Calculated properties

crystal; system; method; remark; log10 of the ratio of the uptake rate on Mo(110) to that on Si3N4 at 250 °C
bare Mo(110) vs. amorphous Si3N4 (4.3 nm⁻² NH2, 4.3 nm⁻² NH); "initial uptake of MoCl5 after the inhibitor trichloro(propyl)silane (100 Pa; a layer with a one-molecule gap in each cell wherever it stays), 10 Pa precursor partial pressure"; transition-state theory on rev-vdW-DF2//r2SCAN+rVV10 (no better than guessing on published processes); "this method missed its lab check on sticking probabilities; first steps on ideal surfaces, not a film's selectivity; one patch of a glass that a learned potential made; the slab has a lower form; this approach missed its lab check on selectivity; uptake on Mo(110) may be too high; uptake on Si3N4 is rough"; 12.4